Simulation summary

YMg2Au3 in P-3m1, (11-20) surface | DFT-r2SCAN | work function Φ 3.77 eV
Heusler Cu$_{2}$MnSn, (331) slab | DFT-r2SCAN | work function Φ 4.21 eV